Computed values

When the neutral Te vacancy (VTe) (site 2 of 2) in a sheet of Mo2SSeTe2 (36-atom simulation cell) is calculated with r²SCAN+D3(BJ) (remark: doubtful), the electron affinity is 4.4 eV. We ran r2SCAN on the (110) surface of BiCaO2I (Cmcm) (15.7 Å thick) and found that its electron affinity is 2.1 eV. When the (100) surface of AlInPAs (Pmn2_1) (8.2 Å thick) is calculated with PBEsol, the electron affinity is 4.1 eV. When the (001) surface of SnZnO2 (P-1) (22.2 Å film) is calculated with PBEsol, the electron affinity is 3.8 eV. We ran LDA on the (010) surface of Li3AlGa2O6 (Cm) (13.8 Å film) and found that its electron affinity is 4.6 eV. When the (100) surface of CrK2FrO4 (I-42m) (9.6 Å thick) is calculated with HSE06, the electron affinity is 2.4 eV. When a (001)-oriented slab of AlScN2 (t_film ≈ 8 Å, surface ∥ parent {100}_cubic, outermost Sc → In) is calculated with HLE17, the electron affinity is 3.0 eV. When the (11-20) surface of LaCu2InO4 (P-3m1) (9.0 Å film) is calculated with BLYP+D3, the electron affinity is 3.2 eV. When a neutral Mg vacancy in a sheet of MgSn3O4 (32-atom cell) is calculated with SCAN+rVV10 (remark: doubtful), the electron affinity is 4.6 eV. When an isolated sheet of arsenic (P-3m1) (4 ML) is calculated with HSE06+D3(BJ), the electron affinity is 4.2 eV. We ran PBEsol on the (10-10) surface of wurtzite boron phosphide (P6_3mc) (13.8 Å thick) and found that its electron affinity is 4.5 eV. We ran r2SCAN on the (010) surface of AuSrSbTe3 (P2_1/m) (6.6 Å thick) and found that its electron affinity is 3.7 eV. When the (110) surface of K2MnHgCl6 (P-1) (7.2 Å film) is calculated with HISS (remark: not the ground state), the electron affinity is 3.2 eV. We ran r²SCAN+D3(BJ)-ATM on an isolated sheet of Pt2SnO6 (C2/m) (2 ML) and found that its electron affinity is 5.3 eV. When the (100) surface of K3OBr (P4/mbm) (14.5 Å thick) is calculated with mBEEF, the electron affinity is 1.0 eV. We ran MS1 on the (110) surface of Y2CaSe4 (Imma) (11.6 Å thick) and found that its electron affinity is 3.3 eV. We ran vdW-DF3-opt1 on the (11-20) surface of Zn3CdSe2Te2 (R3m) (8.4 Å thick) and found that its electron affinity is 4.1 eV. We ran LDA on the (110) surface of K2RbP (Fm-3m) (11.2 Å thick) and found that its electron affinity is 2.5 eV. When the (110) surface of Al2GaP3 (C222_1) (10.4 Å thick) is calculated with mBEEF, the electron affinity is 4.7 eV. When a sheet of Bi2Sb2S3Te3 (Pm) (2 layers) is calculated with TASK (remark: doubtful), the electron affinity is 4.1 eV. When the (100) surface of TlCu3Se2 (C2/m) (13.8 Å film) is calculated with HSE06, the electron affinity is 3.4 eV. We ran TASK on an isolated sheet of SnHf2Se6 (P-31m) (4 ML) and found that its electron affinity is 5.4 eV. We ran sX-LDA on an isolated sheet of AlLiP2S6 and found that its electron affinity is 3.7 eV. When a (11-20) film of SrAlSiH (about 8 Å thick) is calculated with rev-vdW-DF2, the electron affinity is 3.7 eV. We ran LDA on the (110) surface of MnK2H6 (Fm-3m) (8.6 Å thick) and found that its electron affinity is 3.7 eV. When an isolated sheet of AlCrSe3 (P2_1/m) (layer number N = 1) is calculated with HISS, the electron affinity is 4.5 eV. When the (100) surface of RuCoSrGe2 (I-4m2) (8.2 Å thick) is calculated with HSE06, the electron affinity is 3.8 eV. We ran rVV10 on an isolated sheet of Pt3TeSe5 (R3) (2 ML) (remark: doubtful) and found that its electron affinity is 5.0 eV. We ran AM05 on the (100) surface of KRbSb2S4 (C2) (7.6 Å thick) and found that its electron affinity is 1.9 eV. When S substituting for Sb in a sheet of SbSeO (1 in 10) is calculated with HSEsol (remark: doubtful: the cell isn't fully relaxed), the electron affinity is 4.2 eV. When the (100) surface of TcCoSr2O6 (I4/m) (8.2 Å thick) is calculated with r2SCAN (remark: not the ground state), the electron affinity is 4.4 eV. We ran r²SCAN+rVV10 on the (100) surface of ZnSrOTe (Cmc2_1) (10.6 Å thick) and found that its electron affinity is 2.6 eV.